First-principles data

* In4BiP3 (space group P-43m): PET-OMAD-S (machine-learned potential) volume 28.1 A^3/atom
* MgYZn2Al (space group I-4m2): PET-OMat-S (machine-learned potential) c44 40.61 GPa, Poisson's ratio (Voigt–Reuss–Hill average) 0.368, longitudinal wave velocity of the polycrystalline aggregate 4.436 km s⁻¹, v_t (polycrystal) 2.029 km s⁻¹, Debye temperature derived from elastic moduli 251.4 K
* AlTe (space group R-3m), (0001)-plane biaxial strain: +1.5%: r2SCAN+D3(BJ) lattice constant a 4.153 Å, unit cell dimension c 25.70 Å, ρ_calc 4.012 g/cm^3, average nearest-neighbour interatomic distance 2.615 Å, d_min(Al–first shell) 2.538 Å, d_max from Al to its first coordination shell 2.691 Å
* WAl5 (space group R-3c): HSE06 calculated band gap E_g 0.00 eV
* Cd3ZnSTe3 (space group R3m): PET-OMAD-S (machine-learned potential) volume 30.1 A^3/atom
* MgGeSb2 (space group I-42d): r2SCAN+rVV10 calculated band gap E_g 0.75 eV
* Ti2MoGe2 (space group C2/m): PET-MAD-S 1.6 (machine-learned potential) (remark: doubtful: the cell is unstable against strain in DFT) modulus of rigidity (Hill average) 44.44 GPa, E_Hill 119.8 GPa, Poisson's ratio (Voigt–Reuss–Hill average) 0.348, longitudinal wave velocity of the polycrystalline aggregate 5.207 km s⁻¹, v_t (polycrystal) 2.512 km s⁻¹, Debye temperature derived from elastic moduli 334.4 K
* Ta7Mo (space group P4/mmm): PBEsol lattice constant a 4.605 Å, unit cell dimension c 6.529 Å, ρ_calc 16.34 g/cm^3, average nearest-neighbour interatomic distance 2.813 Å